We ran GGA-PBE on Hg5Se2Te3 [C2] (-1.5% biaxial strain in the (001) plane) and found that its lattice constant a is 14.31 Å, its lattice constant b is 6.415 Å, its lattice constant c is 10.21 Å, its density is 7.552 g/cm³, its mean distance to the nearest neighbour is 2.759 Å and its shortest distance from Hg to its first shell of neighbours is 2.711 Å. When Y$_{2}$Fe$_{15}$Al$_{2}$ [R$\bar{3}$m] is calculated with GGA-PBE, the lattice constant a is 8.357 Å and the lattice constant c is 12.54 Å. When VAu$_{4}$Zn$_{9}$ [C2/m] is calculated with GGA-PBE, the lattice constant a is 11.09 Å, the lattice constant b is 7.531 Å, the lattice constant c is 5.519 Å and the β of the conventional cell is 98.40 °. When gadolinium scandate (GdScO$_{3}$) [P3m1] is calculated with LDA, the lattice constant a is 3.528 Å, the lattice constant c is 5.596 Å, the density is 6.888 g/cm³ and the mean distance to the nearest neighbour is 2.142 Å. Experiment gives GdScO3 (perovskite, Pnma) a density of 6.638 g/cm³ (from unit-cell volume). We ran GGA-PBEsol on Ga$_{4}$PbSi [R3m] and found that its lattice constant a is 3.896 Å, its lattice constant c is 28.45 Å, its density is 6.851 g/cm³, its mean distance to the nearest neighbour is 2.682 Å, its shortest distance from Si to its first shell of neighbours is 2.572 Å and its longest distance from Si to its first shell of neighbours is 2.679 Å. When Rb$_{3}$FeAs$_{2}$O$_{8}$ [C2/m] is calculated with PBE+U, the lattice constant a is 9.649 Å, the lattice constant b is 5.694 Å, the lattice constant c is 8.366 Å and the β of the conventional cell is 90.20 °. When FeNi$_{2}$Ge [P4/mmm] (+1% (001) biaxial strain) is calculated with GGA-PBEsol (remark: not the ground state), the lattice constant a is 3.566 Å, the lattice constant c is 3.551 Å, the density is 9.041 g/cm³, the mean distance to the nearest neighbour is 2.516 Å, the shortest distance from Ni to its first shell of neighbours is 2.516 Å and the longest distance from Ni to its first shell of neighbours is 2.521 Å. When Zn3SSeTe [P3m1] (-0.75% biaxial strain in the (0001) plane) is calculated with GGA-PBE, the lattice constant a is 4.066 Å, the lattice constant c is 10.08 Å, the density is 5.000 g/cm³, the mean distance to the nearest neighbour is 2.449 Å, the shortest distance from Zn to its first shell of neighbours is 2.344 Å and the longest distance from Zn to its first shell of neighbours is 2.658 Å. We ran GGA-PBEsol on ordered InP$_{0.25}$As$_{0.25}$Sb$_{0.5}$ [R3m] and found that its lattice constant a is 4.424 Å, its lattice constant c is 43.39 Å, its density is 5.479 g/cm³ and its mean distance to the nearest neighbour is 2.671 Å. We ran r²SCAN on GaBPAs [P3m1] (-1.6% (0001) biaxial strain) and found that its lattice constant a is 3.525 Å, its lattice constant c is 6.103 Å, its density is 4.713 g/cm³, its mean distance to the nearest neighbour is 2.149 Å, its shortest distance from P to its first shell of neighbours is 2.122 Å and its longest distance from P to its first shell of neighbours is 2.333 Å. When ordered Si$_{0.5}$Ge$_{0.5}$ [Cm] (1 GPa) is calculated with GGA-PBE, the lattice constant a is 14.21 Å, the lattice constant b is 3.962 Å, the lattice constant c is 6.493 Å, the density is 3.690 g/cm³, the mean distance to the nearest neighbour is 2.393 Å and the shortest distance from Ge to its first shell of neighbours is 2.379 Å. We ran GGA-PBE on ordered Ta$_{0.25}$Nb$_{0.75}$P [Pmm2] and found that its lattice constant a is 3.334 Å, its lattice constant b is 3.344 Å, its lattice constant c is 11.47 Å, its density is 7.574 g/cm³ and its mean distance to the nearest neighbour is 2.542 Å.